First-principles data

radium oxide (RaO) (P6$_{3}$mc) / HSEsol / calculated minimum direct band gap: 2.726 eV / G$_{H}$: 5.38 GPa / Hill Young's modulus E$_{H}$: 15.17 GPa / E − E$_{rocksalt}$: 45.15 meV atom⁻¹ / Poisson's ratio (Voigt–Reuss–Hill average): 0.410 / longitudinal sound speed in the polycrystalline material: 2.194 km/s